Within PBEsol, the band of the bend of SiH bonded to three C (24 modes per cell) on hydrogen-terminated Si-face 4H-SiC(0001) surface (one H on each surface Si) (simulation cell of 1.0 nm²) (remark: not checked against measurements) is found to have an out-of-plane IR intensity per cell of 0.0 km/mol. Within rev-vdW-DF2, the band of the Si-Si stretch of SiH3 bonded to Si (one mode per cell) at the reacting site after the step Si2H6(g) → Si2H5* + H* (at neighbouring atoms of two dimers in one row (bare Ge and bare Ge)) on adsorbate-free Ge(001)-(2x1) (simulation cell of 2.6 nm²) (remark: not checked against measurements; the product may have lower forms) is found to have an out-of-plane IR intensity per cell of 1.0 km/mol. The band of the Hf-Cl stretch of Cl bonded to Hf (mixed with the skeletal bend at Hf bonded to three Cl and three O; skeletal bend at Hf bonded to Cl and six O; one mode per cell) at the reacting site after the step O-H* + HfCl4 → O-HfCl3* + HCl on hydroxylated (-111) surface of monoclinic HfO<sub>2</sub> with 2.3 terminal OH/nm² and 2.3 bridging OH/nm² (simulation cell of 1.3 nm²) was studied in PBEsol (remark: not checked against measurements; the product may have lower forms; less sure, as it couples to atoms that were held; rough, from few k-points), where its integrated IR absorption intensity per cell, summed over both in-plane polarisations equals 38 km/mol. The band of the bend of SiH bonded to three Si (2 modes per cell) at the reacting site after the step Si-H* + MoO2Cl2 → Si-MoO2Cl* + HCl on hydrogen-terminated silicon (100)-(2×1) with one hydrogen atom at each end of every dimer (simulation cell of 1.2 nm²) was studied in PBEsol (remark: not checked against measurements; the product may have lower forms; rough, from few k-points), where its integrated IR absorption intensity per cell, summed over both in-plane polarisations equals 530 km/mol. The band of the umbrella of CH3 bonded to C (3 modes per cell) at the reacting site after the step N-H* + Hf(NEtMe)4 → N-Hf(NEtMe)3* + HNEtMe on α-cristobalite SiO2(101) with 4.9 NH2 per nm² (1.6 nm² cell) was studied in rev-vdW-DF2 (remark: not checked against measurements; one of several forms of this termination; the product may have lower forms), where its out-of-plane IR intensity per cell equals 2.7 km/mol. Within rev-vdW-DF2, the band of the Al-O stretch of OH bonded to two Al and Hf (mixed with the motion of the slab's own bonds; Hf-O stretch of OH bonded to Hf; one mode per cell) at the reacting site after the step O-HfCl3* + H2O → O-HfCl2(OH)* + HCl (earlier: HfCl4 binds at O-H and loses Cl as HCl) on hydroxylated α-Al<sub>2</sub>O<sub>3</sub>(0001) surface with 15.3 bridging OH groups per nm² (simulation cell of 1.4 nm²) (remark: not checked against measurements; the product may have lower forms; less sure, as it couples to atoms that were held) is found to have an out-of-plane IR intensity per cell of 4.1 km/mol. Within r2SCAN+rVV10, the band of the rock of NH2 bonded to Si (the lower in wavenumber of 2 such; 4 modes per cell) on amorphous Si3N4 with 4.3 NH2 and 4.3 NH per nm² (1.2 nm² cell) (remark: not checked against measurements; one small patch, and a learned potential made the glass) is found to have an out-of-plane IR intensity per cell of 37 km/mol. Within PBEsol, the band of the rock of SH2 bonded to Zn (mixed with the wag of SH2 bonded to Zn; the higher in wavenumber of 2 such; one mode per cell) on zincblende ZnS(110) surface with one H<sub>2</sub>S adsorbed per surface Zn atom and 1/3 of the molecules dissociated to SH + H (simulation cell of 1.2 nm²) (remark: not checked against measurements) is found to have an out-of-plane IR intensity per cell of 0.1 km/mol. Within PBEsol, the band of the antisymmetric deformation of CH3 bonded to Si (mixed with the antisymmetric deformation of CH3 bonded to Ru and Si; 2 modes per cell) at the reacting site before the step Cl* + SiMe3* → SiMe3Cl (earlier: SiMe3Cl dissociates at its bond to Cl) on bare Ru(0001) (1.0 nm² cell) (remark: not checked against measurements) is found to have an out-of-plane IR intensity per cell of 0.2 km/mol. Within rev-vdW-DF2, the band of the antisymmetric C-H stretch of CH3 bonded to Si (6 modes per cell) at the reacting site after the step O-H* + SiMe3(NMe2) → O-SiMe3* + HNMe2 on hydroxylated monoclinic ZrO2(-111), with 4.5 bridging OH per nm² (1.3 nm² cell) (remark: not checked against measurements; the product may have lower forms) is found to have an out-of-plane IR intensity per cell of 20 km/mol. Within r2SCAN+rVV10, the band of the antisymmetric Hf-Cl stretch of Cl bonded to Hf (mixed with the skeletal bend at In bonded to six O; antisymmetric In-O stretch of OH bonded to three In; the lower in wavenumber of 2 such; one mode per cell) at the reacting site after the step O-H* + HfCl4 → O-HfCl3* + HCl on In<sub>2</sub>O<sub>3</sub>(111) (bixbyite, hydroxylated, 3.4 bridging OH/nm²) (simulation cell of 1.8 nm²) (remark: not checked against measurements; the product may have lower forms; less sure, as it couples to atoms that were held) is found to have an out-of-plane IR intensity per cell of 1.2 km/mol. The band of the rock of CH3 bonded to C (mixed with the C-C stretch of CH3 bonded to C; one mode per cell) at the reacting site after the step EtSH → SEt* + H* (EtSH dissociates at a bond to H) on bare Co(0001) (0.8 nm² cell) was studied in PBEsol (remark: not checked against measurements; the product may have lower forms), where its out-of-plane IR intensity per cell equals 5.4 km/mol. Within PBEsol, the band of the N-H stretch of weakly hydrogen-bonded NH bonded to three Ga (6 modes per cell) on GaN(10-10) fully covered with Ga–NH<sub>2</sub> and N–H groups (one adsorbate per top-layer Ga or N) (simulation cell of 1.0 nm²) (remark: not checked against measurements) is found to have an out-of-plane IR intensity per cell of 76 km/mol. Within PBEsol, the band of the Si-Si stretch of SiH3 bonded to Si (mixed with the motion of the slab's own bonds; one mode per cell) at the reacting site after the step SiH4(g) → SiH3* + H* (at the two atoms of one dimer (bare Si and bare Si)) on clean Si0.5Ge0.5(001)-2×1 (2.5 nm² cell) (remark: not checked against measurements; the product may have lower forms; rough, from few k-points) is found to have an integrated IR absorption intensity per cell, summed over both in-plane polarisations of 0.5 km/mol. The band of the bend of OH bonded to two Ga (the 2nd highest in wavenumber of 6 such; 4 modes per cell) on hydroxylated β-Ga<sub>2</sub>O<sub>3</sub>(010) surface with 5.8 terminal and 5.8 bridging OH groups per nm² (simulation cell of 1.4 nm²) was studied in PBEsol (remark: not checked against measurements; rough, from few k-points), where its integrated IR absorption intensity per cell, summed over both in-plane polarisations equals 930 km/mol.